We ran EAM (force field) on Co7CuAg2 (Amm2) and found that its shear sound speed (polycrystalline) is 2.204 km/s and its θD from elastic constants is 318.1 K. We ran PET-OMat-S (machine-learned potential) on Ta3Fe3Co5Sn (Cm) and found that its shear sound speed (polycrystalline) is 2.539 km/s and its θD from elastic constants is 358.2 K. When ordered ScTiCu4In1.5Ga0.5 (I4/mmm) is calculated with PET-OMat-S (machine-learned potential), the shear sound speed (polycrystalline) is 1.658 km/s and the θD from elastic constants is 220.6 K. When Mg6STe3Se2 (C2/m) is calculated with PET-OMat-S (machine-learned potential), the shear sound speed (polycrystalline) is 2.815 km/s and the θD from elastic constants is 325.0 K. We ran GGA-PBEsol on Ti5Co7 (P-3m1) and found that its shear sound speed (polycrystalline) is 3.369 km/s and its θD from elastic constants is 487.2 K. When ZnInGaSnN4 (Pm) is calculated with GGA-PBEsol, the shear sound speed (polycrystalline) is 3.183 km/s and the θD from elastic constants is 445.6 K. When PbCdSn2TeSe3 (Pmmm) is calculated with GGA-PBEsol, the shear sound speed (polycrystalline) is 1.915 km/s and the θD from elastic constants is 212.3 K. When Li2CuSbS4 (Pc) is calculated with PET-OMAD-S (machine-learned potential), the shear sound speed (polycrystalline) is 2.143 km/s and the θD from elastic constants is 260.9 K. We ran GGA-PBEsol on Ti4VFe5 (P4/mmm) and found that its shear sound speed (polycrystalline) is 3.623 km/s and its θD from elastic constants is 524.2 K. When La3Y3P2As4 (C2) is calculated with PET-OMat-S (machine-learned potential), the shear sound speed (polycrystalline) is 2.784 km/s and the θD from elastic constants is 308.5 K. When RhCo3Ni2 (P3m1) is calculated with GGA-PBEsol, the shear sound speed (polycrystalline) is 3.339 km/s and the θD from elastic constants is 497.8 K. We ran PET-OMAD-S (machine-learned potential) on Cs2KRbTe6 (Cm) and found that its shear sound speed (polycrystalline) is 1.310 km/s and its θD from elastic constants is 126.8 K. When Nb3V3C4 (Amm2) is calculated with PET-MAD-S 1.6 (machine-learned potential), the shear sound speed (polycrystalline) is 3.407 km/s and the θD from elastic constants is 516.3 K. We ran PET-OMat-S (machine-learned potential) on Sn3GeRuP4 (P1) and found that its shear sound speed (polycrystalline) is 2.968 km/s and its θD from elastic constants is 352.7 K. We ran PET-OMat-S (machine-learned potential) on Au3TaSe2S2 (Cmm2) and found that its shear sound speed (polycrystalline) is 1.497 km/s and its θD from elastic constants is 162.5 K. When Mg2ZnNiO4 (Cmmm) is calculated with r²SCAN (remark: not the ground state), the shear sound speed (polycrystalline) is 4.564 km/s and the θD from elastic constants is 716.7 K.